DFT results

titanium disilicide (Fddd), H interstitial migration
functional: DFT (r2SCAN)
remark: not checked against measurements
migration barrier for diffusion in three dimensions (without zero-point energy): 0.46 eV
migration barrier for diffusion in three dimensions (with zero-point energy): 0.44 eV